S solute at the Σ9(221)[1-10] STGB in fcc Ag, substituting for Ag 0.6 Å from the boundary plane, one solute atom per 0.76 nm²
functional: r²SCAN
remark: this method missed its lab check
ΔE_seg (bulk Ag substitutional reference, negative = exothermic segregation): -0.38 eV